Simulation summary

- bare Cu(111), Al atom (in AlCl2; bonded to 2 Cl, and to 3 Cu of the surface) of the adsorbed product of the step AlCl3 → AlCl2* + Cl*, coverage 1.14 per nm²: RPBE ΔSCF on r2SCAN+rVV10 geometries (remark: not checked against measurements; the product may have lower forms) work-function-corrected Al 2p3/2 binding energy shift vs. Al with 3 bonded Cl neighbours in AlCl3 vapour (Φ of the adsorbate-free surface added) -4.23 eV